{"formula": "GeO₈Sn₃", "sg": "P-4m2", "xc": "PET-OMat-S (machine-learned potential)", "Hill-averaged shear modulus G_H [GPa]": 51.07, "Young's modulus (Voigt–Reuss–Hill average) [GPa]": 136.9, "Poisson's ratio ν_H in the Hill approximation": 0.340, "longitudinal wave velocity of the polycrystalline aggregate [km/s]": 6.053, "S-wave velocity of the polycrystalline material [km/s]": 2.981, "elastic Debye temperature θ_D [K]": 419.5}
{"formula": "rock-salt YN", "sg": "Fm-3m", "xc": "DFT (PBE)", "Hill-averaged shear modulus G_H [GPa]": 119.7, "Young's modulus (Voigt–Reuss–Hill average) [GPa]": 287.4, "C11 [GPa]": 311.5, "C12 [GPa]": 84.60, "C44 [GPa]": 124.0}
{"formula": "Te₅Tl₂", "sg": "I4/m", "xc": "DFT (LDA)", "Hill-averaged shear modulus G_H [GPa]": 14.45, "Young's modulus (Voigt–Reuss–Hill average) [GPa]": 35.81, "C11 [GPa]": 44.82, "C12 [GPa]": 9.27, "C13 [GPa]": 12.14, "C33 [GPa]": 49.32}
{"formula": "Hf₂KLaO₆", "sg": "P4/mmm", "xc": "DFT (PBEsol)", "Hill-averaged shear modulus G_H [GPa]": 97.47, "Young's modulus (Voigt–Reuss–Hill average) [GPa]": 247.6, "C11 [GPa]": 345.7, "C12 [GPa]": 71.22, "C13 [GPa]": 101.3}
{"formula": "Pb3HfTi2O9", "sg": "Pmm2", "xc": "SevenNet-l3i5 (machine-learned potential)", "Hill-averaged shear modulus G_H [GPa]": 28.67, "Young's modulus (Voigt–Reuss–Hill average) [GPa]": 75.05, "Poisson's ratio ν_H in the Hill approximation": 0.309, "longitudinal wave velocity of the polycrystalline aggregate [km/s]": 3.540, "S-wave velocity of the polycrystalline material [km/s]": 1.863, "elastic Debye temperature θ_D [K]": 257.7}
{"formula": "cubic strontium hafnate", "case": "under 12 GPa", "xc": "DFT (PBE)", "Hill-averaged shear modulus G_H [GPa]": 114.0, "Young's modulus (Voigt–Reuss–Hill average) [GPa]": 290.0, "C12 [GPa]": 96.43, "C44 [GPa]": 85.38, "Poisson's ratio ν_H in the Hill approximation": 0.272, "measured": "SrHfO3 (orthorhombic perovskite, Pnma) at ambient pressure: shear modulus = 87.9 GPa (ceramic, 298 K, 91% dense, ultrasonic pulse-echo), Young's modulus = 220 GPa (ceramic, 298 K, 91% dense, ultrasonic pulse-echo)"}
{"formula": "MgO₂Zn", "sg": "R-3m", "xc": "DFT (PBEsol)", "Hill-averaged shear modulus G_H [GPa]": 85.97, "Young's modulus (Voigt–Reuss–Hill average) [GPa]": 221.3, "relative energy E_rel (reference: P-4m2 structure) [meV/atom]": -15.37, "Poisson's ratio ν_H in the Hill approximation": 0.287, "longitudinal wave velocity of the polycrystalline aggregate [km/s]": 7.374}
{"formula": "CsCdCl3", "sg": "Pm-3m", "case": "on the lattice of CsCdBr3", "xc": "DFT (r2SCAN)", "Hill-averaged shear modulus G_H [GPa]": 10.05, "Young's modulus (Voigt–Reuss–Hill average) [GPa]": 24.56, "C11 [GPa]": 25.79, "C12 [GPa]": 9.18, "C44 [GPa]": 11.41}
{"formula": "ScGa2AlO6", "sg": "R3", "xc": "DFT (PBEsol)", "Hill-averaged shear modulus G_H [GPa]": 94.62, "Young's modulus (Voigt–Reuss–Hill average) [GPa]": 246.5, "C11 [GPa]": 370.6, "C12 [GPa]": 173.3, "C13 [GPa]": 121.8}
{"formula": "fluorite-type AuGa₂", "xc": "PET-MAD-S 1.6 (machine-learned potential)", "Hill-averaged shear modulus G_H [GPa]": 18.90, "Young's modulus (Voigt–Reuss–Hill average) [GPa]": 52.91, "C11 [GPa]": 102.2, "C12 [GPa]": 80.71, "C44 [GPa]": 27.59, "Poisson's ratio ν_H in the Hill approximation": 0.400}
{"formula": "Ga₃Sr", "sg": "Pm-3m", "xc": "MACE-MPA-0 (machine-learned potential)", "Hill-averaged shear modulus G_H [GPa]": 22.92, "Young's modulus (Voigt–Reuss–Hill average) [GPa]": 56.26, "C11 [GPa]": 58.54, "C12 [GPa]": 22.34, "C44 [GPa]": 26.84, "Poisson's ratio ν_H in the Hill approximation": 0.228}
{"formula": "Ni₂ReZn", "sg": "Pmmm", "xc": "PET-OMat-S (machine-learned potential)", "Hill-averaged shear modulus G_H [GPa]": 72.90, "Young's modulus (Voigt–Reuss–Hill average) [GPa]": 194.6, "Poisson's ratio ν_H in the Hill approximation": 0.335, "longitudinal wave velocity of the polycrystalline aggregate [km/s]": 4.911, "S-wave velocity of the polycrystalline material [km/s]": 2.446, "elastic Debye temperature θ_D [K]": 351.4}
{"formula": "Ge₂Ni₃Pt₅Si₆", "sg": "Pm", "xc": "PET-OMat-S (machine-learned potential)", "Hill-averaged shear modulus G_H [GPa]": 58.23, "Young's modulus (Voigt–Reuss–Hill average) [GPa]": 155.7, "Poisson's ratio ν_H in the Hill approximation": 0.337, "longitudinal wave velocity of the polycrystalline aggregate [km/s]": 4.749, "S-wave velocity of the polycrystalline material [km/s]": 2.357, "elastic Debye temperature θ_D [K]": 322.9}
{"formula": "BaHf₂O₆Sr", "sg": "Fm-3m", "xc": "MACE-MPA-0 (machine-learned potential)", "Hill-averaged shear modulus G_H [GPa]": 98.65, "Young's modulus (Voigt–Reuss–Hill average) [GPa]": 246.1, "C11 [GPa]": 316.9, "C12 [GPa]": 84.76, "C44 [GPa]": 88.49, "Poisson's ratio ν_H in the Hill approximation": 0.247}
{"formula": "AuCo₂", "sg": "I4/mmm", "xc": "SevenNet-0 (machine-learned potential)", "Hill-averaged shear modulus G_H [GPa]": 45.53, "Young's modulus (Voigt–Reuss–Hill average) [GPa]": 121.4, "C11 [GPa]": 223.9, "C12 [GPa]": 75.59, "C13 [GPa]": 99.51, "C33 [GPa]": 128.3}
{"formula": "AuInSb₂", "sg": "P3m1", "xc": "PET-OMat-S (machine-learned potential)", "Hill-averaged shear modulus G_H [GPa]": 6.70, "Young's modulus (Voigt–Reuss–Hill average) [GPa]": 19.10, "C11 [GPa]": 49.93, "C12 [GPa]": 38.36, "C13 [GPa]": 36.08, "C33 [GPa]": 69.59}